Simulation summary

| compound | symmetry | system | theory | remark | result |
|---|---|---|---|---|---|
| anti-NiAs-type niobium nitride | - | (10-10)-oriented surface, 7.7 Å thick | DFT-PBE | doubtful: it includes the strain energy of another functional's geometry | surface energy 2.28 J/m2 |
| K2NaAlAsP | Ima2 | - | DFT-PBE | - | mean electronic relative permittivity 6.293; long-wavelength refractive index (mean over directions) 2.509 |
| vacancy-ordered double perovskite cesium hafnium chloride | - | (111)-oriented surface, 11.9 Å thick | HSE06@PBE | - | ionization potential 7.81 eV |
| Ga3BP3Sb | P3m1 | neutral B vacancy defect, supercell size: 32 atoms, reference: pure elements | PET-MAD-S 1.6 (machine-learned potential) | - | formation energy -1.48 eV |
| zirconium iron telluride (Zr6FeTe2) | P31m | Se at the Te position, site fraction 1/6 | DFT-PBEsol | - | substitution energy -0.59 eV |
| SbSeI (antimony selenoiodide) | Pnma | neutral Se vacancy defect, supercell size: 24 atoms, reference: pure elements | r2SCAN+D3(BJ) | - | formation energy 1.47 eV |
| β-diniobium nitride | - | - | DFT-PBEsol | - | volume 13.2 Å³/atom |
| MnP2GeSe6 | - | neutral Ge-on-P antisite defect in a sheet, 30-atom supercell | DFT-PBE | - | calculated widest gap near the Fermi level 0.497 eV; calculated gap between filled and empty levels 0.000 eV |